DFT results

- Ba2GeS4 (Ama2): MACE-MPA-0 (machine-learned potential) formation energy from the elements -1.43 eV/atom
- CaMn2NAs (Cmcm): r2SCAN (remark: without LO-TO splitting) highest phonon wavenumber at q = 0 (without LO–TO splitting) 743 cm^-1